Calculated properties

Formula  Symmetry  Theory  Volume [Å³ per atom]
Sr2Au3Ag4  Fmmm  MACE-MPA-0 (machine-learned potential)  22.4
MoRh8  I4/mmm  GFN1-xTB (tight binding)  14.8